Simulation summary

enargite-type Cu3PS4 by r2SCAN meta-GGA => highest principal lattice thermal conductivity (LTC) at 300 K from an r2SCAN phonon BTE calculation 5.86 W/(m K)
Ag2ZnGeTeS3 (Cm) by r2SCAN meta-GGA => highest principal lattice thermal conductivity (LTC) at 300 K from an r2SCAN phonon BTE calculation 1.35 W/(m K)
InLaS3 (Pnma, #62), temperature: 300 by r2SCAN+rVV10 => highest principal lattice thermal conductivity (LTC) at 300 K from an r2SCAN phonon BTE calculation 2.70 W/(m K), Tr(κL)/3 of the isotopically pure material at 300 K (BTE, r2SCAN functional) 2.20 W/(m K), 4ph scattering rate Γ_4ph normalised by the total rate for heat-carrying modes at 300 K (BTE with r2SCAN force constants) 5.1 %, cutoff MFP giving half of the total lattice thermal conductivity at 300 K by the BTE with the r2SCAN meta-GGA 22.4 nm, r2SCAN-BTE κl ∥ a at 300 K 1.90 W/(m K), phonon thermal conductivity along b at 300 K from r²SCAN Boltzmann transport calculations 2.70 W/(m K)
ZnIn2SnO6 (R3) by r2SCAN meta-GGA => highest principal lattice thermal conductivity (LTC) at 300 K from an r2SCAN phonon BTE calculation 7.07 W/(m K)
Zn2GeS4 (I-42m, #121) by r2SCAN meta-GGA => highest principal lattice thermal conductivity (LTC) at 300 K from an r2SCAN phonon BTE calculation 16.87 W/(m K)
SrV2O6 (Pnma) by r2SCAN meta-GGA => highest principal lattice thermal conductivity (LTC) at 300 K from an r2SCAN phonon BTE calculation 6.58 W/(m K)
Föppl-structure Li2O2 by r2SCAN meta-GGA => highest principal lattice thermal conductivity (LTC) at 300 K from an r2SCAN phonon BTE calculation 7.33 W/(m K)
Al2MgGeN4 (I-42m, #121) by r2SCAN meta-GGA => highest principal lattice thermal conductivity (LTC) at 300 K from an r2SCAN phonon BTE calculation 93.57 W/(m K)